Simulation summary

Ca2Pd5In (I4/mmm); r2SCAN; real relative permittivity (n² − k²) at 633 nm -2.2; imaginary part of the dielectric function at 633 nm 20
TmCuSi (P63/mmc); r2SCAN; real relative permittivity (n² − k²) at 633 nm -9.8; imaginary part of the dielectric function at 633 nm 19
Sr3AuZn (Pmmn); r2SCAN; real relative permittivity (n² − k²) at 633 nm -7.9; imaginary part of the dielectric function at 633 nm 5.6
Sc3Pd12Zn (P4/mmm); r2SCAN; real relative permittivity (n² − k²) at 633 nm 17; imaginary part of the dielectric function at 633 nm 20
Ca2Zn5Ge3 (Ibam); r2SCAN; real relative permittivity (n² − k²) at 633 nm 7.6; imaginary part of the dielectric function at 633 nm 23
Sc3CoAl3Ge2 (P-62m); r2SCAN; real relative permittivity (n² − k²) at 633 nm 11; imaginary part of the dielectric function at 633 nm 20
Ca2Zn5Al (Cmcm); r2SCAN; real relative permittivity (n² − k²) at 633 nm -11; imaginary part of the dielectric function at 633 nm 14
W3CoB3 (Cmcm); r2SCAN; real relative permittivity (n² − k²) at 633 nm 1.8; imaginary part of the dielectric function at 633 nm 27
Nb3Ru5B2 (P4/mbm); r2SCAN; real relative permittivity (n² − k²) at 633 nm 26; imaginary part of the dielectric function at 633 nm 32
Mg5PdAg6 (Immm); r2SCAN; real relative permittivity (n² − k²) at 633 nm -12; imaginary part of the dielectric function at 633 nm 6.5
NiAuSn6 (R-3); r2SCAN; real relative permittivity (n² − k²) at 633 nm -31; imaginary part of the dielectric function at 633 nm 25
SrLa3Au4 (P4/mmm); r2SCAN; real relative permittivity (n² − k²) at 633 nm -8.7; imaginary part of the dielectric function at 633 nm 15
CaIn6Ga (P4/mmm); r2SCAN; real relative permittivity (n² − k²) at 633 nm -35; imaginary part of the dielectric function at 633 nm 19
Pr2Co6Al19 (C2/m); r2SCAN; real relative permittivity (n² − k²) at 633 nm 7.4; imaginary part of the dielectric function at 633 nm 21
Ca2In3Ga2 (C2/m); r2SCAN; real relative permittivity (n² − k²) at 633 nm -14; imaginary part of the dielectric function at 633 nm 27
Mg3Au3Ga8 (Immm); r2SCAN; real relative permittivity (n² − k²) at 633 nm -14; imaginary part of the dielectric function at 633 nm 37
Ta6PtIn (Pm-3); r2SCAN; real relative permittivity (n² − k²) at 633 nm -3.4; imaginary part of the dielectric function at 633 nm 33
La6PdZn5 (Cmmm); r2SCAN; real relative permittivity (n² − k²) at 633 nm -3.8; imaginary part of the dielectric function at 633 nm 20
Ca2Pd6Sn (P-3m1); r2SCAN; real relative permittivity (n² − k²) at 633 nm -5.2; imaginary part of the dielectric function at 633 nm 17
Pd4Cu3Ag2 (C2/m); r2SCAN; real relative permittivity (n² − k²) at 633 nm -8.1; imaginary part of the dielectric function at 633 nm 17
CaLaRhPt (Amm2); r2SCAN; real relative permittivity (n² − k²) at 633 nm 2.4; imaginary part of the dielectric function at 633 nm 22
Cu2AuAl (P4/mmm); r2SCAN; real relative permittivity (n² − k²) at 633 nm -6.2; imaginary part of the dielectric function at 633 nm 8.2
La2Mg4RhPd (Amm2); r2SCAN; real relative permittivity (n² − k²) at 633 nm -3.3; imaginary part of the dielectric function at 633 nm 21
HfZr2N3 (P-3m1); r2SCAN; real relative permittivity (n² − k²) at 633 nm -15; imaginary part of the dielectric function at 633 nm 1.8
SrIn (I4/mmm); r2SCAN; real relative permittivity (n² − k²) at 633 nm -6.7; imaginary part of the dielectric function at 633 nm 16
D019 YMg3 (P63/mmc); r2SCAN; real relative permittivity (n² − k²) at 633 nm -12; imaginary part of the dielectric function at 633 nm 18
FePd6Ag (P4/mmm); r2SCAN; real relative permittivity (n² − k²) at 633 nm -13; imaginary part of the dielectric function at 633 nm 24
CoPd (R-3m); r2SCAN; real relative permittivity (n² − k²) at 633 nm -13; imaginary part of the dielectric function at 633 nm 24
AgZnAl14 (Amm2); r2SCAN; real relative permittivity (n² − k²) at 633 nm -58; imaginary part of the dielectric function at 633 nm 29
NbNiAs2 (Pnma); r2SCAN; real relative permittivity (n² − k²) at 633 nm 5.5; imaginary part of the dielectric function at 633 nm 19
TiMnRuGe (I-4m2); r2SCAN; real relative permittivity (n² − k²) at 633 nm 12; imaginary part of the dielectric function at 633 nm 23
RhIn3 (Pnma); r2SCAN; real relative permittivity (n² − k²) at 633 nm 2.1; imaginary part of the dielectric function at 633 nm 25